Simulation summary

dissociation of [Zn(OH)3(H2O)]⁻ into [Zn(OH)4]²⁻ and H⁺ in water | PBE0-D3(BJ)/SMD//B3LYP-D4 with 12 explicit outer waters (remark: the same calculation in ωB97M-V/SMD missed its lab check; the method's mean absolute error on like measurements is 2.2 log units) | pKa at 25 °C 11.1
loss of H⁺ from the neutral complex [VOF(OH)2] to give [VO2F(OH)]⁻ in water | ωB97M-V/SMD//B3LYP-D4 with 12 explicit outer waters (remark: this method missed its lab check; the method's mean absolute error on like measurements is 1.6 log units; a species often fell apart among outer waters) | pKa at 25 °C 0.2 | standard Gibbs energy of reaction at 25 °C 1.1 kJ/mol